Relaxed structures from a DFT study of C on In's site at the P core of the 90° Shockley partial in InP (F-43m)

They can include metastable forms and reference structures, such as a clean host or a free molecule. Learned potentials proposed many of the starting structures, and made any amorphous part.

The defect in the dipole's cell (CIn287P288, net moment 1 μB), relaxed in r2SCAN:
576
Lattice="20.4103 -20.5032 0.021 22.9027 20.5032 -0.0398 0 0 16.707" pbc="T T T"
P 11.418 -10.683 0.018
P 18.677 -10.678 0.006
P 25.869 -10.655 0.007
In 21.093 -9.824 0.007
In 28.273 -9.826 0.011
P 21.145 -7.263 0.01
P 28.288 -7.272 0.028
In 8.954 -6.371 0.013
In 16.339 -6.398 0.001
In 23.556 -6.402 0.011
P 8.852 -3.815 0.012
P 16.492 -3.843 -0.001
P 23.697 -3.84 0.015
In 18.939 -2.986 0.008
In 26.1 -2.961 0.028
P 19.367 -0.451 0.001
In 8.185 0.407 0.036
In 21.77 0.441 -0.009
P 36.862 2.934 -0.014
P 22.07 2.989 -0.003
In 17.374 3.908 -0.001
In 24.485 3.865 0.001
P 31.887 6.32 0.03
P 24.599 6.42 -0.005
P 17.438 6.453 -0.003
In 34.304 7.234 -0.013
In 19.831 7.286 -0.008
In 27.02 7.265 0.003
P 12.645 9.8 -0.004
P 19.838 9.836 -0.014
P 27.054 9.825 -0.012
In 22.233 10.695 -0.022
In 29.477 10.676 0.001
P 29.443 13.239 -0.023
In 30.678 -6.433 0.076
P 30.733 -3.873 0.093
P 3.526 -0.443 0.061
In 31.86 3.732 0.098
In 14.548 0.595 0.203
In 33.128 -3.052 0.266
P 33.925 -0.612 0.934
In 12.055 0.598 1.468
P 36.004 -0.631 1.744
P 12.76 -3.72 1.932
In 12.678 -6.299 2.032
In 36.493 -3.151 2.05
In 25.379 0.446 2.026
In 40.84 0.442 2.024
P 11.424 3.043 2.015
In 6.752 3.892 2.034
In 9.062 7.275 2.037
P 18.553 13.235 2.03
In 20.945 14.094 2.037
P 20.77 16.648 1.981
In 23.176 17.504 2.01
P 22.831 20.055 2.036
P 17.615 -17.512 2.077
In 20.028 -16.652 2.088
P 19.908 -14.098 2.092
P 27.079 -14.064 2.073
In 15.031 -13.267 2.097
In 22.316 -13.245 2.094
P 15.039 -10.688 2.094
P 22.283 -10.687 2.095
P 29.443 -10.686 2.092
In 31.851 -9.906 2.101
In 10.219 -9.77 2.112
In 17.467 -9.825 2.098
In 24.682 -9.827 2.1
P 31.838 -7.369 2.121
P 17.524 -7.257 2.105
P 24.714 -7.271 2.105
P 10.235 -7.182 2.1
In 19.951 -6.405 2.102
In 27.11 -6.427 2.113
P 27.208 -3.868 2.12
P 5.216 -3.821 2.095
P 20.106 -3.844 2.112
In 22.53 -2.969 2.105
In 7.641 -2.918 2.137
In 15.291 -2.928 2.069
P 30.05 -0.51 2.059
P 15.909 -0.439 2.126
P 22.944 -0.428 2.079
In 4.779 0.426 2.127
In 18.283 0.426 2.118
P 4.388 2.973 2.07
P 18.506 2.985 2.086
P 25.706 2.992 2.079
In 35.543 3.72 2.08
In 28.161 3.82 2.09
In 13.786 3.946 2.051
In 20.899 3.854 2.092
P 35.508 6.316 2.068
P 21.005 6.411 2.082
P 28.245 6.387 2.085
P 13.838 6.481 2.086
In 30.684 7.221 2.124
In 16.232 7.299 2.07
In 23.404 7.28 2.085
P 23.435 9.839 2.07
P 30.711 9.806 2.089
P 16.217 9.854 2.057
In 18.617 10.679 2.06
In 25.847 10.697 2.074
P 25.809 13.258 2.055
In 28.228 14.121 2.067
In 34.216 -6.535 2.17
In 29.597 -3.044 2.181
P 7.234 -0.378 2.252
P 33.03 2.885 2.257
P 34.142 -4.001 2.357
In 32.349 0.426 2.682
P 12.32 -0.418 3.86
P 39.567 -0.44 4.046
In 37.093 0.426 3.983
P 37.697 -3.91 4.143
In 11.646 -2.885 4.09
In 1.131 0.429 4.14
In 28.832 0.43 4.083
P 14.919 2.978 4.126
P 36.85 2.968 4.145
P 7.872 3.102 4.145
In 39.289 3.837 4.123
In 10.263 3.936 4.116
P 10.253 6.478 4.127
P 19.815 9.814 4.144
In 22.212 10.683 4.15
P 22.161 13.241 4.124
In 17.39 14.039 4.148
In 24.565 14.094 4.135
P 24.409 16.649 4.106
In 19.63 17.52 4.095
P 21.223 -17.522 4.174
In 23.624 -16.664 4.182
P 16.277 -14.106 4.178
P 23.503 -14.109 4.182
In 25.899 -13.255 4.179
In 18.698 -13.248 4.18
P 11.426 -10.68 4.194
P 18.679 -10.687 4.182
P 25.851 -10.702 4.185
In 28.247 -9.876 4.184
In 13.84 -9.766 4.174
In 21.092 -9.831 4.185
P 21.143 -7.272 4.188
P 28.247 -7.334 4.195
P 13.869 -7.182 4.155
In 30.661 -6.604 4.22
In 16.322 -6.363 4.192
In 23.546 -6.404 4.193
In 9.031 -6.241 4.19
P 30.636 -4.08 4.229
P 16.448 -3.8 4.203
P 23.691 -3.847 4.197
P 9.063 -3.634 4.197
In 3.918 -2.997 4.167
In 18.921 -2.965 4.203
In 26.091 -2.983 4.213
P 3.534 -0.451 4.17
P 19.367 -0.43 4.25
P 26.449 -0.438 4.161
In 14.716 0.404 4.201
In 21.797 0.436 4.202
P 29.36 2.948 4.203
P 22.088 2.988 4.177
In 17.305 3.844 4.158
In 24.505 3.856 4.172
P 17.397 6.406 4.157
P 24.617 6.419 4.168
P 31.884 6.351 4.247
In 34.315 7.236 4.165
In 12.649 7.287 4.177
In 19.795 7.257 4.161
In 27.037 7.279 4.17
P 12.638 9.826 4.184
P 27.08 9.847 4.16
In 15.047 10.612 4.184
In 29.507 10.72 4.171
P 15.024 13.148 4.202
P 29.509 13.304 4.152
In 31.854 3.775 4.344
In 8.356 0.583 4.383
In 32.925 -3.127 4.462
P 32.261 -0.642 5.14
In 10.842 0.587 5.657
P 30.19 -0.637 5.982
P 36.134 -0.515 6.117
In 40.826 0.432 6.133
P 5.187 -3.848 6.25
In 36.517 -3.066 6.23
P 11.427 3.037 6.182
In 13.816 3.861 6.23
P 13.829 6.418 6.249
In 9.064 7.275 6.229
In 23.396 7.274 6.248
P 23.424 9.834 6.24
In 18.631 10.643 6.242
In 25.838 10.684 6.243
P 18.6 13.192 6.218
P 25.792 13.245 6.226
In 20.972 14.095 6.217
In 28.211 14.101 6.23
P 20.826 16.653 6.192
In 23.214 17.519 6.206
P 22.853 20.071 6.186
P 17.6 -17.519 6.254
In 20.018 -16.662 6.263
P 19.903 -14.104 6.271
P 27.08 -14.068 6.281
In 22.312 -13.251 6.273
In 15.076 -13.222 6.269
P 15.06 -10.655 6.258
P 22.28 -10.691 6.276
P 29.451 -10.681 6.272
In 31.855 -9.878 6.301
In 10.22 -9.77 6.281
In 17.487 -9.811 6.271
In 24.679 -9.828 6.271
P 17.543 -7.251 6.267
P 24.715 -7.273 6.282
P 31.851 -7.339 6.324
P 10.234 -7.182 6.277
In 34.249 -6.543 6.314
In 19.969 -6.399 6.281
In 27.118 -6.449 6.288
In 12.675 -6.3 6.266
P 27.211 -3.894 6.306
P 20.139 -3.843 6.283
P 12.745 -3.715 6.273
In 29.607 -3.131 6.318
In 22.572 -2.977 6.309
In 7.603 -2.926 6.26
In 15.254 -2.91 6.308
P 6.988 -0.436 6.318
P 22.968 -0.435 6.289
In 4.619 0.42 6.295
In 18.121 0.442 6.318
In 25.375 0.457 6.285
P 4.378 2.98 6.257
P 18.476 2.99 6.256
P 25.696 3.002 6.273
In 20.883 3.848 6.254
In 35.644 3.84 6.279
In 6.753 3.884 6.26
In 28.134 3.855 6.265
P 20.992 6.41 6.251
P 28.236 6.413 6.27
P 35.561 6.401 6.254
In 16.227 7.241 6.259
In 30.672 7.251 6.32
P 16.24 9.786 6.268
P 30.706 9.827 6.272
P 34.207 -4.006 6.428
P 15.662 -0.372 6.425
P 33.227 2.929 6.437
In 33.863 0.454 6.821
P 10.572 -0.436 8.035
In 29.159 0.437 8.219
In 37.372 0.389 8.151
P 13.899 -7.231 8.331
P 37.699 -3.942 8.304
In 11.268 -2.905 8.262
P 39.759 -0.456 8.264
P 26.677 -0.428 8.3
In 21.773 0.448 8.349
P 36.881 2.923 8.343
P 7.929 2.983 8.327
P 22.067 2.997 8.349
P 29.401 2.975 8.334
P 14.999 3.109 8.341
In 39.292 3.849 8.32
In 10.289 3.897 8.282
In 24.483 3.871 8.349
P 10.25 6.446 8.312
P 24.595 6.426 8.346
In 34.308 7.244 8.347
In 12.649 7.259 8.337
In 19.826 7.288 8.345
P 19.833 9.839 8.342
P 27.049 9.828 8.341
In 22.229 10.699 8.331
P 29.437 13.244 8.331
P 22.173 13.256 8.318
In 17.401 14.019 8.299
In 24.579 14.106 8.319
P 24.441 16.662 8.302
In 19.633 17.49 8.295
P 21.217 -17.521 8.354
In 23.614 -16.658 8.361
P 16.285 -14.093 8.36
P 23.512 -14.097 8.361
In 18.706 -13.235 8.363
In 25.896 -13.198 8.353
P 11.42 -10.675 8.375
P 18.687 -10.672 8.364
P 25.878 -10.648 8.36
In 13.846 -9.802 8.353
In 21.104 -9.816 8.367
In 28.282 -9.815 8.356
P 21.164 -7.253 8.373
P 28.316 -7.261 8.373
In 8.95 -6.369 8.367
In 16.34 -6.394 8.357
In 23.579 -6.388 8.382
In 30.714 -6.424 8.407
P 30.836 -3.864 8.425
P 8.846 -3.814 8.365
P 16.493 -3.839 8.354
P 23.775 -3.828 8.399
In 3.954 -2.982 8.353
In 18.938 -2.979 8.364
In 26.209 -2.966 8.434
P 3.53 -0.442 8.419
P 19.369 -0.443 8.356
In 1.106 0.426 8.351
In 8.181 0.406 8.391
In 17.372 3.91 8.354
P 31.894 6.324 8.405
P 17.434 6.453 8.357
In 27.016 7.268 8.357
P 12.643 9.802 8.357
In 15.046 10.611 8.36
In 29.472 10.681 8.357
P 15.031 13.145 8.368
In 31.889 3.732 8.497
In 14.545 0.596 8.557
In 33.293 -3.219 8.665
P 33.987 -0.686 9.205
In 12.053 0.596 9.822
P 36.044 -0.69 10.059
P 12.755 -3.72 10.285
P 17.626 -17.507 10.438
In 20.037 -16.645 10.445
P 19.92 -14.089 10.449
P 27.087 -14.049 10.427
In 15.03 -13.273 10.449
In 22.328 -13.232 10.45
P 15.039 -10.692 10.447
P 29.459 -10.659 10.442
In 12.674 -6.3 10.385
In 36.414 -3.255 10.39
In 22.541 -2.963 10.45
In 15.283 -2.927 10.419
P 30.089 -0.469 10.414
P 22.961 -0.421 10.429
In 40.846 0.445 10.384
In 25.404 0.453 10.374
P 4.392 2.981 10.424
P 11.423 3.041 10.371
P 18.503 2.989 10.442
P 25.703 2.999 10.427
In 35.541 3.702 10.43
In 28.156 3.822 10.439
In 6.755 3.904 10.389
In 13.784 3.945 10.406
In 20.895 3.86 10.443
P 35.507 6.303 10.419
P 21 6.416 10.437
P 28.242 6.389 10.438
P 13.839 6.479 10.441
In 9.067 7.298 10.394
In 16.24 7.277 10.449
In 23.401 7.285 10.437
P 23.432 9.843 10.424
P 30.707 9.809 10.445
In 18.626 10.672 10.433
In 25.843 10.699 10.429
P 18.569 13.222 10.424
P 25.807 13.261 10.413
In 20.956 14.088 10.41
In 28.225 14.125 10.423
P 20.815 16.643 10.396
In 23.206 17.51 10.393
P 22.839 20.059 10.396
P 22.307 -10.672 10.452
In 31.861 -9.856 10.458
In 10.216 -9.77 10.468
In 17.468 -9.824 10.451
In 24.709 -9.804 10.457
P 17.527 -7.256 10.459
P 31.893 -7.316 10.466
P 10.232 -7.183 10.454
P 24.771 -7.245 10.465
In 19.954 -6.4 10.455
In 27.177 -6.396 10.47
In 34.284 -6.446 10.46
P 5.215 -3.818 10.454
P 20.115 -3.838 10.461
P 27.417 -3.841 10.523
In 7.641 -2.916 10.493
P 15.907 -0.439 10.478
In 4.781 0.432 10.484
In 18.279 0.432 10.47
In 30.68 7.226 10.485
P 16.234 9.823 10.465
In 29.859 -3.004 10.596
P 7.234 -0.377 10.609
P 33.055 2.773 10.638
P 34.083 -3.996 10.878
In 32.448 0.235 11.007
P 12.32 -0.419 12.213
In 37.07 0.421 12.273
In 11.645 -2.885 12.445
P 39.549 -0.436 12.395
P 21.235 -17.51 12.532
In 23.636 -16.645 12.537
P 16.276 -14.107 12.532
P 23.527 -14.085 12.536
In 18.698 -13.246 12.533
In 25.923 -13.213 12.531
P 11.422 -10.695 12.546
P 18.683 -10.685 12.534
P 25.908 -10.649 12.539
In 13.834 -9.775 12.526
In 21.098 -9.827 12.536
In 28.309 -9.785 12.533
P 21.155 -7.267 12.537
P 13.864 -7.189 12.506
In 16.316 -6.366 12.541
In 23.561 -6.397 12.536
In 9.031 -6.241 12.545
P 37.65 -3.907 12.512
P 23.714 -3.84 12.532
In 3.927 -2.992 12.532
In 18.908 -2.963 12.542
In 26.12 -2.978 12.522
P 3.534 -0.447 12.527
P 26.472 -0.431 12.512
In 1.132 0.438 12.5
In 21.795 0.44 12.543
In 28.868 0.424 12.454
P 14.921 2.976 12.48
P 22.084 2.991 12.526
P 36.852 2.962 12.492
P 7.874 3.108 12.498
In 17.307 3.839 12.523
In 39.288 3.837 12.477
In 10.265 3.943 12.469
In 24.499 3.861 12.52
P 17.403 6.4 12.535
P 24.614 6.422 12.518
P 10.256 6.487 12.48
In 34.309 7.218 12.515
In 12.652 7.296 12.526
In 19.799 7.255 12.524
In 27.034 7.278 12.522
P 12.638 9.837 12.533
P 19.822 9.811 12.516
P 27.079 9.847 12.512
In 22.217 10.68 12.513
In 29.504 10.724 12.524
P 22.167 13.237 12.496
P 29.509 13.307 12.505
In 17.368 14.047 12.523
In 24.569 14.094 12.498
P 24.422 16.649 12.486
In 19.589 17.524 12.464
P 28.384 -7.213 12.552
In 30.831 -6.454 12.591
P 16.439 -3.802 12.55
P 9.064 -3.634 12.551
P 19.365 -0.43 12.597
In 14.716 0.403 12.555
P 29.341 2.946 12.556
P 31.882 6.318 12.591
In 15.036 10.655 12.557
P 14.989 13.195 12.562
In 8.358 0.588 12.737
In 31.837 3.734 12.665
P 31.098 -3.829 12.781
C 32.462 -2.896 13.559
P 32.246 -1.072 13.638
In 10.844 0.591 14.009
P 30.15 -0.673 14.392
P 33.773 -3.712 14.536
In 36.294 -2.984 14.453
P 36.122 -0.444 14.46
In 40.803 0.432 14.485
P 11.43 3.041 14.533
P 22.835 20.076 14.538
P 17.597 -17.518 14.609
In 20.017 -16.662 14.616
P 19.904 -14.104 14.623
P 27.082 -14.059 14.633
In 22.314 -13.25 14.624
In 15.054 -13.246 14.619
P 15.048 -10.674 14.609
P 22.284 -10.691 14.625
P 29.448 -10.667 14.626
In 10.219 -9.776 14.632
In 17.476 -9.822 14.62
In 24.684 -9.831 14.619
P 17.534 -7.26 14.615
P 24.721 -7.278 14.625
P 10.234 -7.188 14.629
In 27.125 -6.466 14.629
In 19.959 -6.405 14.623
In 34.129 -6.365 14.573
In 12.674 -6.304 14.618
P 27.164 -3.916 14.637
P 5.196 -3.848 14.609
P 20.118 -3.849 14.618
P 12.745 -3.719 14.626
In 22.543 -2.976 14.623
In 7.609 -2.924 14.616
P 22.957 -0.437 14.629
In 4.622 0.425 14.648
In 25.36 0.461 14.619
P 4.382 2.985 14.611
P 18.481 2.982 14.615
P 25.684 3.004 14.621
In 20.887 3.843 14.61
In 35.596 3.78 14.616
In 6.755 3.892 14.613
In 13.82 3.862 14.582
In 28.121 3.852 14.62
P 13.832 6.421 14.597
P 20.998 6.403 14.609
P 28.232 6.41 14.621
P 35.538 6.355 14.604
In 9.064 7.285 14.578
In 16.222 7.264 14.622
In 23.401 7.269 14.606
P 16.23 9.817 14.634
P 23.432 9.828 14.598
P 30.705 9.822 14.618
In 18.628 10.654 14.604
In 25.843 10.681 14.599
P 18.581 13.203 14.592
P 25.8 13.241 14.583
In 20.958 14.096 14.577
In 28.216 14.101 14.587
P 20.798 16.654 14.55
In 23.192 17.524 14.567
In 31.855 -9.889 14.65
P 31.826 -7.347 14.713
In 29.533 -3.15 14.689
In 15.253 -2.913 14.661
P 6.99 -0.434 14.671
In 18.122 0.435 14.671
In 30.67 7.245 14.657
P 15.662 -0.375 14.778
P 33.172 2.821 14.755
In 33.813 0.348 15.185
P 10.576 -0.436 16.386
In 37.348 0.406 16.524
P 37.519 -3.901 16.556
In 39.926 -3.017 16.62
In 11.273 -2.905 16.617
P 39.726 -0.453 16.619
P 26.623 -0.435 16.647
In 29.104 0.411 16.615
In 10.292 3.9 16.632
In 17.344 14.057 16.642
P 24.438 16.66 16.648
P 21.215 -17.524 16.706
In 23.612 -16.661 16.715
P 16.276 -14.095 16.712
P 23.508 -14.101 16.714
In 18.699 -13.24 16.713
In 25.892 -13.205 16.708
In 13.843 -9.807 16.704
P 13.898 -7.236 16.683
In 3.951 -2.982 16.704
In 1.1 0.424 16.7
P 7.933 2.984 16.678
P 29.377 2.953 16.683
P 15 3.109 16.694
In 39.281 3.85 16.668
P 10.254 6.45 16.659
In 12.657 7.255 16.685
In 15.008 10.715 16.68
P 14.928 13.295 16.665
P 22.175 13.253 16.666
In 24.58 14.104 16.669
